Within r2SCAN+D3(BJ), CaBiS2Br (space group C2/m, No. 12) is found to have a frequency of the lowest Γ-point optical mode (negative values denote imaginary frequencies) of 31.89 cm-1, a lattice thermal conductivity (κxx + κyy + κzz)/3 at 300 K of 1.843 W m⁻¹ K⁻¹ and an average κL at 300 K (isotopically pure) of 1.851 W m⁻¹ K⁻¹.
Within PET-OMAD-S (machine-learned potential), YZrF6 (space group Fm-3m, No. 225) (uniaxial strain ε = +1.5% along [110]) is found to have a frequency of the lowest Γ-point optical mode (negative values denote imaginary frequencies) of 34.04 cm-1.
LiF (space group I4/mmm, No. 139) was studied in r2SCAN+rVV10, where its frequency of the lowest Γ-point optical mode (negative values denote imaginary frequencies) equals 183.1 cm-1.
YTi2Fe3 (space group P4/mmm, No. 123) was studied in HSE06, where its frequency of the lowest Γ-point optical mode (negative values denote imaginary frequencies) equals 118.6 cm-1.
Y2HfTi3Ir4 (space group C222) (-1.6% uniaxial strain along [100]) was studied in PET-OMAD-S (machine-learned potential), where its frequency of the lowest Γ-point optical mode (negative values denote imaginary frequencies) equals 64.29 cm-1.
Within MACE-MPA-0 (machine-learned potential), HfZrMoNi (space group P4mm, No. 99) is found to have a frequency of the lowest Γ-point optical mode (negative values denote imaginary frequencies) of 80.71 cm-1.
VRuIrGa (space group F-43m, No. 216) was studied in PBEsol, where its frequency of the lowest Γ-point optical mode (negative values denote imaginary frequencies) equals 177.7 cm-1.
Pb4CdSTe4 (space group R-3m) (-0.8% biaxial strain in the (0001) plane) was studied in HSE06, where its frequency of the lowest Γ-point optical mode (negative values denote imaginary frequencies) equals 26.77 cm-1.
Ca2ZnO3 (space group Pnma, No. 62) was studied in MACE-MPA-0+D3(BJ) (machine-learned potential), where its frequency of the lowest Γ-point optical mode (negative values denote imaginary frequencies) equals 75.33 cm-1.
Within r2SCAN+D3(BJ), GeAsSe (space group Pnna) is found to have a frequency of the lowest Γ-point optical mode (negative values denote imaginary frequencies) of 25.35 cm-1.
Ti2Mo2C3 (space group C2/m, No. 12) (at the lattice parameters of Ti2Cr2C3) was studied in MACE-MPA-0 (machine-learned potential), where its frequency of the lowest Γ-point optical mode (negative values denote imaginary frequencies) equals 177.7 cm-1.
Within PBEsol, GeSi2 (space group Imma, No. 74) (at a pressure of 6 GPa) is found to have a frequency of the lowest Γ-point optical mode (negative values denote imaginary frequencies) of 89.71 cm-1, a lattice thermal conductivity (κxx + κyy + κzz)/3 at 300 K of 42.22 W m⁻¹ K⁻¹ and an average κL at 300 K (isotopically pure) of 46.65 W m⁻¹ K⁻¹.